Task: estimate the PET-OMat-S (machine-learned potential) result for Mn substituting for Fe in ScTaFe2 (Fm-3m) (1 in 16).
Answer: substitutional energy 0.17 eV

Task: estimate the MACE-MPA-0 (machine-learned potential) result for an Al3B2P2As3(11-20) slab (R3m) (slab thickness = 5.6 Å).
Answer: E_surf 0.48 J/m2